| Crystal | Symmetry | Case | Method | Result |
|---|---|---|---|---|
| LaZnPO | P4/nmm, no. 129 | temperature: 300 | Boltzmann equation in PET-MAD, on a structure that the potential relaxed and DFT didn't | relative weight of the Wigner coherence term in κ_lat at 300 K (BTE with an ML interatomic potential) 1.49 %; four-phonon scattering rate normalized to the total rate for heat-carrying phonons at 300 K (BTE with MLP force constants) 6.8 %; phonon MFP at 50% of cumulative κL at 300 K from the Boltzmann transport equation with an MLIP 27.6 nm; a-axis lattice thermal conductivity at 300 K (BTE, machine-learned potential) 10.15 W m-1 K-1; κ_lat along the b axis at 300 K from the phonon Boltzmann equation with a machine-learned potential 10.15 W m-1 K-1; phonon thermal conductivity along the c axis at 300 K from the BTE with an ML potential 3.50 W m-1 K-1 |
| Ca3Mg2O2N2 | R-3m | temperature: 300, grain: 20 | Boltzmann equation in r2SCAN | lattice thermal conductivity (κxx + κyy + κzz)/3 at 300 K (r2SCAN, BTE) 11.79 W m-1 K-1; κ_lat along the lowest-conductivity axis (T = 300 K, BTE, r²SCAN) 9.69 W m-1 K-1; r2SCAN Boltzmann-transport lattice thermal conductivity anisotropy (highest/lowest direction) at 300 K 1.33; r2SCAN BTE mode-averaged phonon linewidth normalized by frequency at 300 K 1.68 %; off-diagonal share of the lattice thermal conductivity at 300 K from r2SCAN Boltzmann transport 5.37 %; direction-averaged κL (r2SCAN, 300 K, 20 nm grains) 6 W m-1 K-1 |